DFT results

Compound, Space group, Functional, G [GPa], Elastic modulus [GPa]
InAgTeSe, "I2_12_12_1, orthorhombic", r²SCAN+D4, 13, 37